1. NiAgPd2Au2 (space group P3m1): SCAN+rVV10 magnetization M 0.12 Bohr magnetons per atom
2. sodium manganese bismuth oxide Na<sub>3</sub>Mn<sub>2</sub>BiO<sub>6</sub> (space group C2), +2.25% (001) biaxial strain, out-of-plane dimension fixed: r²SCAN magnetization M 0.00 Bohr magnetons per atom
3. Mn2SeTe (space group P3m1): r2SCAN+SOC (remark: not the ground state) magnetization M 2.50 Bohr magnetons per atom
4. intermetallic Pd<sub>4</sub>Co<sub>5</sub> (space group I4/mmm): GGA-PBEsol (remark: doubtful) magnetization M 1.14 Bohr magnetons per atom